At the HSE03 level, La2CrCoO6 (R-3) shows a volume of 12 Å³/atom.
At the rVV10 level, nickel(II) selenide (R-3m) (same cell size and shape as NiTe) shows a theoretical band gap of 0.0 eV.